Simulation summary

CrMn2Ir (Fm-3m) / r2SCAN (remark: doubtful: the cell is unstable against strain in DFT) / C11 150.1 GPa / C12 174.6 GPa / C44 110.8 GPa
C1 Nb6 (P-31m, trigonal), at the lattice parameters of Zr6C / MACE-MPA-0 (machine-learned potential) / C11 -36.80 GPa / C12 145.9 GPa / C13 61.68 GPa / C33 100.8 GPa / C44 -6.33 GPa
Ge1 Ni1 O3 (R-3, rhombohedral), R-3 ordering, 62% unlike pairs / rigid-ion Morse (force field) (remark: not the ground state) / C11 260.0 GPa / C12 225.1 GPa / C13 91.66 GPa / C33 294.3 GPa / C44 43.98 GPa / frequency of the highest optical mode at Γ in the computed cell 874.3 cm-1
mercuric tungstate (I4_1/a, tetragonal) / PBEsol (remark: doubtful: the cell is unstable against strain in DFT) / C11 118.3 GPa / C12 89.24 GPa / C13 80.07 GPa / C33 125.0 GPa / C44 -3.39 GPa
Co1 Ni1 Pt1 Ta1 (F-43m, cubic) / PET-OMat-S (machine-learned potential) (remark: doubtful: the cell is unstable against strain in DFT) / C11 182.7 GPa / C12 253.5 GPa / C44 119.4 GPa
Al1 Ge1 Mn2 (P4/mmm, tetragonal) / MACE-MPA-0 (machine-learned potential) / C11 75.49 GPa / C12 93.29 GPa / C13 95.38 GPa / C33 200.2 GPa / C44 60.37 GPa
Mg1 Ni3 O4 (Pm-3n, cubic) / CHGNet 0.3.0 (machine-learned potential) / C11 79.70 GPa / C12 129.1 GPa / C44 15.91 GPa
La2 O2 Ta2 Ti1 Zn1 (P-4m2, tetragonal) / SevenNet-l3i5 (machine-learned potential) (remark: doubtful: the cell is unstable against strain in DFT) / C11 27.80 GPa / C12 41.19 GPa / C13 19.85 GPa / C33 90.07 GPa / C44 23.27 GPa
Ba1 Ca6 (R-3, rhombohedral) / PET-OMat-S (machine-learned potential) / C11 27.61 GPa / C12 9.66 GPa / C13 4.00 GPa / C33 30.73 GPa / C44 4.35 GPa
Al1 Cl6 Rb2 Tl1 (P4/mmm, tetragonal) / PET-OMat-S (machine-learned potential) / C11 34.73 GPa / C12 8.10 GPa / C13 4.48 GPa / C33 32.91 GPa / C44 -2.25 GPa
W1 Zr6 (R-3, rhombohedral) / EAM (force field) / C11 196.3 GPa / C12 94.16 GPa / C13 64.12 GPa / C33 242.7 GPa / C44 26.37 GPa
Cd1 K2 Se4 Si1 (I-42m, tetragonal) / PBEsol (remark: doubtful: the cell is unstable against strain in DFT) / C11 32.31 GPa / C12 28.54 GPa / C13 20.79 GPa / C33 63.76 GPa / C44 -18.48 GPa